First-principles data

Ta3NbP4 in C2 by PET-OMat-S (machine-learned potential) -> polycrystalline transverse sound velocity 3.384 km s⁻¹, elastic Debye temperature θD 444.8 K
triclinic Hg5S3Te6Zn4 in P1, triclinic by PET-OMat-S (machine-learned potential) -> polycrystalline transverse sound velocity 1.600 km s⁻¹, elastic Debye temperature θD 171.4 K
rhombohedral ordered RuTe1.25Se0.75 in R3, rhombohedral by PET-OMat-S (machine-learned potential) -> polycrystalline transverse sound velocity 2.953 km s⁻¹, elastic Debye temperature θD 354.8 K
monoclinic BiGeSb3SnTe8 in Pm, monoclinic by MACE-MPA-0 (machine-learned potential) -> polycrystalline transverse sound velocity 1.225 km s⁻¹, elastic Debye temperature θD 130.0 K
MnFeRh2 in Fm-3m by PET-OMat-S (machine-learned potential) -> polycrystalline transverse sound velocity 2.964 km s⁻¹, elastic Debye temperature θD 410.5 K
cubic BiLi4Mg3 in Im-3m, cubic by GGA-PBEsol -> polycrystalline transverse sound velocity 2.610 km s⁻¹, elastic Debye temperature θD 315.4 K
orthorhombic GeHf2O8Si in Cmmm, orthorhombic by GGA-PBE -> polycrystalline transverse sound velocity 3.977 km s⁻¹, elastic Debye temperature θD 595.1 K
monoclinic AlGaIn2O6 in Pm, monoclinic by r²SCAN -> polycrystalline transverse sound velocity 3.742 km s⁻¹, elastic Debye temperature θD 557.2 K
ThSc3As4 in Pm-3m by PET-MAD-S 1.6 (machine-learned potential) -> polycrystalline transverse sound velocity 3.146 km s⁻¹, elastic Debye temperature θD 365.4 K
cubic ordered Al0.75Ga0.25As in P-43m, cubic by GGA-PBE -> polycrystalline transverse sound velocity 3.178 km s⁻¹, elastic Debye temperature θD 366.1 K
rhombohedral CaCdO6Sn2 in R3, rhombohedral by MACE-MPA-0+D3(BJ) (machine-learned potential) -> polycrystalline transverse sound velocity 2.927 km s⁻¹, elastic Debye temperature θD 411.2 K
cubic Co3Cu in Pm-3m, cubic by MACE-MPA-0 (machine-learned potential) -> polycrystalline transverse sound velocity 3.155 km s⁻¹, elastic Debye temperature θD 468.8 K
monoclinic AlGaLa2O6 in C2/m, monoclinic by GGA-PBEsol -> polycrystalline transverse sound velocity 3.490 km s⁻¹, elastic Debye temperature θD 518.4 K
monoclinic AsN3Nb4 in C2, monoclinic by PET-MAD-S 1.6 (machine-learned potential) -> polycrystalline transverse sound velocity 4.166 km s⁻¹, elastic Debye temperature θD 591.5 K
orthorhombic Cs2Se2Te in Cmc2_1, orthorhombic by MACE-MPA-0 (machine-learned potential) -> polycrystalline transverse sound velocity 1.152 km s⁻¹, elastic Debye temperature θD 109.8 K
Hf5ZrSi2O16 in I-4m2 by MACE-MPA-0+D3(BJ) (machine-learned potential) -> polycrystalline transverse sound velocity 3.294 km s⁻¹, elastic Debye temperature θD 502.2 K
orthorhombic As3Hf2Ni8P in Amm2, orthorhombic by PET-OMat-S (machine-learned potential) -> polycrystalline transverse sound velocity 2.581 km s⁻¹, elastic Debye temperature θD 366.7 K
Na6BiSbO8 in P2 by GGA-PBE -> polycrystalline transverse sound velocity 2.944 km s⁻¹, elastic Debye temperature θD 410.8 K
triclinic BO3PS in P1, triclinic by MACE-MPA-0 (machine-learned potential) -> polycrystalline transverse sound velocity 4.465 km s⁻¹, elastic Debye temperature θD 614.3 K
monoclinic As2Ga3InP2 in Pm, monoclinic by GFN1-xTB (tight binding) -> polycrystalline transverse sound velocity 2.585 km s⁻¹, elastic Debye temperature θD 299.4 K
trigonal Cd6S2SeTe3 in P31m, trigonal by PET-OMat-S (machine-learned potential) -> polycrystalline transverse sound velocity 1.594 km s⁻¹, elastic Debye temperature θD 168.6 K
orthorhombic HfNbSi8Ta6 in Amm2, orthorhombic by PET-OMat-S (machine-learned potential) -> polycrystalline transverse sound velocity 2.424 km s⁻¹, elastic Debye temperature θD 319.5 K
monoclinic AlAs3Ga2 in Pm, monoclinic by GFN1-xTB (tight binding) -> polycrystalline transverse sound velocity 2.388 km s⁻¹, elastic Debye temperature θD 278.6 K
monoclinic Cs2KRbS6 in Cm, monoclinic by SevenNet-l3i5 (machine-learned potential) -> polycrystalline transverse sound velocity 1.332 km s⁻¹, elastic Debye temperature θD 137.3 K